Calculated properties

crystal, system, method, remark, net Rh GPC at 300 °C [atoms/nm²], net Rh GPC at 400 °C [atoms/nm²]
rhodium thermal ALD on the Rh(111) surface by alternating RhF6 and Zn(C2H5)2 pulses, "doses: 10 Pa for 2 s then 100 Pa for 10 s, with 5 s purges", a mean-field microkinetic model on r2SCAN+rVV10//rev-vdW-DF2 (worse than guessing on published processes), "this model missed its lab check; the slab's lower magnetic state isn't used; no growth of Rh, with solid C favoured; that may be false, as this functional puts deposition too far uphill; the co-reactant alone keeps depositing its own metal; a gap in growth may be false, as a full layer can jam in the model", 0.00, 0.00